Computed values

Mo2V2C3 [R3m], at 12 GPa by PET-OMAD-S (machine-learned potential) -> cell volume per atom 9.9 Å3/atom
AlIn<sub>2</sub>GaP<sub>3</sub>Sb [Pm], +0.8% (001) biaxial strain by DFT-HSE06 -> cell volume per atom 25.4 Å3/atom
NiSi<sub>2</sub>P<sub>3</sub> [Cc] by DFT-r2SCAN -> cell volume per atom 17.1 Å3/atom
La2Ag2AlInGa4 [Pmm2] by r²SCAN+rVV10+SOC -> cell volume per atom 21.2 Å3/atom
Pd4Mn5 [Immm] by DFT-r2SCAN (remark: not the ground state; doubtful: it relaxed to a cell whose proportions differ from the given one's by over 8%) -> cell volume per atom 15.2 Å3/atom
GdAg2Zn [C2/c] by DFT-PBEsol -> cell volume per atom 19.6 Å3/atom
W2ReS3Se3 [Cm] by rVV10 -> cell volume per atom 19.9 Å3/atom
Mg2SnTe3 [P-3m1] by DFT-PBEsol -> cell volume per atom 27.7 Å3/atom
HfTiZr<sub>2</sub>O<sub>2</sub> [P1], under an applied pressure of 4.5 GPa by MACE-MPA-0 (machine-learned potential) -> cell volume per atom 14.7 Å3/atom
FeCo<sub>3</sub> [Pmmn], under an applied pressure of 2.5 GPa by MEAM (force field) -> cell volume per atom 11.2 Å3/atom
Zr<sub>2</sub>FeSi<sub>2</sub> [C2/m] by HSE03 -> cell volume per atom 15.8 Å3/atom
AgGa2S3Br [Cm] by PET-MAD-S 1.6 (machine-learned potential) -> cell volume per atom 23.9 Å3/atom
Ga<sub>2</sub>SnI<sub>6</sub> [R3] by SevenNet-0+D3(BJ) (machine-learned potential) -> cell volume per atom 39.3 Å3/atom
Ti<sub>5</sub>Pt [C2/m] by DFT-PBEsol -> cell volume per atom 15.9 Å3/atom
CsCl-type CsBr [Pm-3m], -1.6% biaxial strain in the (110) plane by DFT-r2SCAN -> cell volume per atom 39.6 Å3/atom
PtSi4 [Ccce], at 2.5 GPa by DFT (LDA) -> cell volume per atom 14.8 Å3/atom